When Ni3GaN (Pm-3m) is calculated with r²SCAN, the volume per atom is 10.5 Å³/atom.
When LiCa2Zn2P3 (P63/mmc) is calculated with HSE06, the calculated band gap is 1.63 eV.